Simulation summary

Crystal; Method; Remark; Rate per path of hopping in the second easiest direction (25 °C) [s⁻¹]; Rate per path of hopping in the second easiest direction (100 °C) [s⁻¹]; Rate per path of hopping in the second easiest direction (250 °C) [s⁻¹]; Rate per path of hopping in the second easiest direction (400 °C) [s⁻¹]
individual zinc atom on otherwise adsorbate-free W2N(001) with a tetragonal β-Mo2N-type lattice; transition-state theory on RPBE with rev-vdW-DF2's prefactor; "the same calculation in r2SCAN+rVV10 missed its lab check on barriers; the surface is metastable, as it has a lower form"; 360; 55000; 1.7e+07; 3.9e+08
isolated Ag adatom on Rh(110); transition-state theory on r2SCAN+rVV10 with PBEsol's prefactor; "this method missed its lab check on barriers; the slab's magnetism may be an artefact"; 2.4e-05; 0.065; 530; 79000
one adsorbed P atom on the bare (10-10) surface of AlN; transition-state theory on PBEsol with r2SCAN+rVV10's prefactor; the same calculation in r2SCAN+rVV10 missed its lab check on barriers; 5.2e-26; 3e-18; 2.1e-09; 0.00017
isolated Pt adatom on Mo(100); transition-state theory on PBEsol; "the same calculation in r2SCAN+rVV10 missed its lab check on barriers; a lower route may have been missed"; 8.7e-07; 0.0043; 71; 15000
isolated Ag adatom on W(100); transition-state theory on PBEsol with r2SCAN+rVV10's prefactor; the same calculation in r2SCAN+rVV10 missed its lab check on barriers; 3100; 170000; 1.7e+07; 2.2e+08
a single In adatom on Si(100)-(2×1), with one H on each dimer atom; transition-state theory on PBEsol with r2SCAN+rVV10's prefactor; the same calculation in r2SCAN+rVV10 missed its lab check on barriers; 11000; 390000; 2.4e+07; 2.4e+08